Q: What does HSE06 ΔSCF give for a Si atom (bonded to 1 O at 1.87 Å and 3 Si at 2.34 to 2.38 Å; 2.5 Å from the defect's centre; 0.8 Å into the Si from the interface) at interstitial H (charge +1; 1.2 Å into the amorphous SiO2 from the interface) in a stack of SiO2 on (110)-oriented Si (remark: atoms' shifts narrowly missed their lab check; one small model of the interface; the frozen core made Si's shifts 12% too large in test molecules)?
A: The ΔEB(Si 2p) referenced to the mean EB inside the Si without the defect is 1.74 eV.

Q: What does PBEsol ΔSCF on HSE06 geometries give for a Si atom (bonded to 3 C at 2.00 to 2.02 Å; 0.0 Å from the defect's centre; 0.5 Å into the 4H-SiC from the interface at the Si face (0001) of 4H-SiC) at a Si dangling bond (backed by three C) (charge -1; 0.5 Å into the 4H-SiC from the interface at the Si face (0001) of 4H-SiC) in a stack of nitrided SiO2 layer on the basal faces of 4H-SiC (remark: atoms' shifts narrowly missed their lab check; one small model of the interface; the frozen core made Si's shifts 12% too large in test molecules)?
A: The shift in the silicon 2p core-electron binding energy from its mean inside the pristine 4H-SiC is -1.90 eV, the Si 2p binding energy shift due to initial-state effects, relative to the line averaged over the 4H-SiC interior before the defect is introduced is -1.82 eV and the total minus initial-state Si 2p core-level shift, both referenced to the mean line inside defect-free 4H-SiC is -0.08 eV.

Q: What does HSE06 ΔSCF on r²SCAN geometries give for Se on Si's site next to interstitial N in diamond cubic Si [Fd-3m] (charge +1, atom: Si with 3 Si at 2.34 to 2.37 Å and 1 Se at 2.45 Å, 2.4 Å from the defect) (remark: such values missed their lab check; one k-point can split like atoms by about 0.3 eV; the frozen core may make Si's shifts 10 to 20% too large)?
A: The ΔEB(Si 2p) relative to the perfect crystal is 1.15 eV.